First-principles data

| compound | space group | system | theory | average DOS within approximately ±0.4 eV of the Fermi level [states/eV per atom] |
|---|---|---|---|---|
| tetragonal RhSn<sub>2</sub> | I4/mcm | substitutional Re on the Sn site, 1 in 16 | HISS | 0.337 |